Calculated properties

DFT (PBEsol) run on MgGaAlSe3Te (P1, #1) finished: bulk modulus B = 33 GPa
r2SCAN meta-GGA run on BaVMnP2 (I-4m2) (remark: doubtful: the cells may be in different spin or electronic states, so their differences needn't come from the stated change; without LO-TO splitting) finished: ω_max(Γ) = 377 cm-1